{"compound": "L12 TaCo3", "space_group": "Pm-3m", "system": "+1.5% biaxial strain in the (001) plane", "method": "rev-vdW-DF2", "average DOS within approximately ±0.2 eV of the Fermi level [states/eV per atom]": 0.965, "avg. Fermi velocity vF [10⁵ m/s]": 2.520, "energy relative to the unstrained structure [meV per atom]": 6.502, "average in-plane stress (tensile positive) [GPa]": 5.628}
{"compound": "rock-salt TiC", "system": "+0.5% [110] uniaxial strain", "method": "HSE06", "lowest zone-center optical phonon frequency (negative if imaginary) [cm^-1]": 519.0}
{"compound": "rhombohedral Cs2PbS2O8", "space_group": "R-3m, rhombohedral", "method": "r2SCAN", "formation energy [eV per atom]": -1.83}
{"compound": "MgLa3Y2", "space_group": "P4/mmm", "method": "r2SCAN", "remark": "doubtful: it relaxed to a cell whose proportions differ from the given one's by over 8%; without LO-TO splitting", "highest phonon wavenumber at q = 0 (without LO–TO splitting) [cm^-1]": 203}
{"compound": "InGa2Al", "space_group": "Pmmm", "method": "r2SCAN+SOC", "calculated Eg [eV]": 0.00}
{"compound": "cubic RuNi3Si8", "space_group": "Pm-3m, cubic", "system": "(001) plane strained biaxially by +2.4%", "method": "MACE-MPA-0 (machine-learned potential)", "energy relative to the unstrained structure [meV per atom]": 6.717, "average in-plane stress (tensile positive) [GPa]": 3.401}
{"compound": "W2RhAl", "space_group": "I4/mmm", "method": "r2SCAN", "ρ0λ within the basal plane [10⁻¹⁶ Ω m²]": 7.515, "ρ0λ along c [10⁻¹⁶ Ω m²]": 11.34}
{"compound": "monoclinic Ag2CdSnS2Se2", "space_group": "C2, monoclinic", "method": "r2SCAN+D3(BJ)", "volume per atom [A^3/atom]": 25.7}